{"formula": "InPd₂Y₂", "case": "(100)-cut slab, around 8 angstroms thick, outermost palladium swapped out for platinum", "xc": "PBEsol+DMFT", "computed band gap [eV]": 0.00}
{"formula": "In2GaTe2Se", "sg": "I4mm", "xc": "DFT-LDA", "remark": "doubtful: it includes the strain energy of another functional's geometry", "formation energy [eV/atom]": -0.31}
{"formula": "Ga2Al3P4As", "sg": "Imm2", "case": "(010) surface, 3.9 Å film", "xc": "r2SCAN meta-GGA", "ionization potential [eV]": 6.00}
{"formula": "CuSr₂Ba₂", "sg": "P4/mmm", "case": "V_Cu (q = 0), simulation box of 30 atoms", "xc": "r2SCAN meta-GGA", "mean outward shift of the defect site's first shell of neighbours [Å]": 0.052, "largest shift of a host atom [Å]": 0.092}
{"formula": "Ca2Cu3NiAs4", "sg": "P-4m2", "xc": "HSE06 hybrid DFT", "density of states within about 0.4 eV of the Fermi level [states/eV per atom]": 0.310}
{"formula": "Sc3Pd2Zn", "sg": "P4/mmm", "case": "(110) surface, 9.3 Å film", "xc": "HSE06 hybrid DFT", "computed band gap [eV]": 0.00}
{"formula": "V₂Hf₃S₁₀", "sg": "C2/m", "xc": "r2SCAN+D3(BJ)", "computed band gap [eV]": 0.00}
{"formula": "Sn2Te5", "sg": "C2/m", "case": "(010) surface, 8.6 Å film", "xc": "GGA-PBEsol", "ionization potential [eV]": 4.17}
{"formula": "BiSc₂SbSe₆", "sg": "Cm", "xc": "HLE17", "hole mass (harmonic mean over directions) [m_e]": 0.737}
{"formula": "InNb₄C₂O", "sg": "P-6m2", "case": "V_In (q = 0), pure-element reservoirs, 32-atom supercell", "xc": "TM", "remark": "doubtful: it includes the strain energy of another functional's geometry", "formation energy [eV]": 2.30}
{"formula": "Ba₄SeTe₃", "sg": "Cmmm", "case": "V_Ba (q = 0) (next to 2 Se and 4 Te), simulation box of 32 atoms", "xc": "vdW-DF2", "remark": "doubtful: the moment doesn't fit the electron count, so bands are partly filled on this k-mesh", "net spin moment of the cell [μB]": 1.18, "largest spin moment on one atom [μB]": 0.297}
{"formula": "Ni₃Co₄", "sg": "P6₃/m", "case": "V_Co (q = 0) (next to 9 Co and 3 Ni), simulation box of 28 atoms", "xc": "GGA-PBEsol", "density of states within about 0.4 eV of the Fermi level [states/eV per atom]": 1.084, "spin polarisation near the Fermi level [%]": -64.79, "net spin moment of the cell [μB]": 32.73, "largest spin moment on one atom [μB]": 1.739}
{"formula": "Zr2NiAl8", "sg": "P4/mmm", "case": "neutral Zr interstitial, 44-atom cell", "xc": "r2SCAN meta-GGA", "density of states within about 0.4 eV of the Fermi level [states/eV per atom]": 0.360}
{"formula": "PbTiSr₂O₆", "sg": "P2₁/c", "case": "N_O (site 2 of 3), 1 out of 24", "xc": "SevenNet-0 (machine-learned potential)", "substitution energy [eV]": 4.59}
{"formula": "Al₂Ru₃Mo", "sg": "P4/mmm", "case": "Ge_Al, 1 out of 8", "xc": "r2SCAN+rVV10", "density of states within about 0.4 eV of the Fermi level [states/eV per atom]": 0.538}
{"formula": "Rh4Zn3Sb", "sg": "I4/mmm", "case": "(100) surface, 4.3 Å film", "xc": "PET-OMAD-S (machine-learned potential)", "surface energy [J/m2]": 1.54}
{"formula": "GaTl₈", "sg": "C2/m", "xc": "HSE06 hybrid DFT", "density of states within about 0.4 eV of the Fermi level [states/eV per atom]": 0.417}
{"formula": "AlIrBaO₆", "sg": "P312", "case": "(11-20) surface plane, 10.1-Å-thick slab", "xc": "HSEsol", "computed smallest direct gap [eV]": 1.100}
{"formula": "Nb₂Ta₂HfC₅", "sg": "C2/m", "case": "(100) surface plane, 10.6-Å-thick slab", "xc": "r2SCAN meta-GGA", "density of states within about 0.2 eV of the Fermi level [states/eV per atom]": 0.341}
{"formula": "Mg₂BaGe₂", "sg": "I4/mmm", "case": "Li_Mg, 1 out of 10", "xc": "GGA-PBEsol", "substitution energy [eV]": -0.07}
{"formula": "Ruddlesden-Popper Ba2SnO4", "sg": "I4/mmm", "case": "Bi substituting for Sn, 1 in 5", "xc": "r2SCAN meta-GGA", "net spin moment of the cell [μB]": 1, "largest spin moment on one atom [μB]": 0.220}
{"formula": "CoIr₂Zr", "sg": "C2/m", "xc": "PBEsol+DMFT", "largest lasting moment of a d shell in the paramagnet [μB]": 0.414, "largest instantaneous moment of a d shell [μB]": 1.522, "mass enhancement of the quasiparticles": 1.365}
{"formula": "SnGe₂Si₅", "sg": "P-42m", "xc": "HSE06 hybrid DFT", "computed widest gap near the Fermi level [eV]": 0.718, "computed gap between filled and empty levels [eV]": 0.718}
{"formula": "AuAg2GeSe4", "sg": "I-4", "case": "neutral He interstitial, 32-atom cell", "xc": "GGA-PBEsol", "density of states within about 0.4 eV of the Fermi level [states/eV per atom]": 0.462}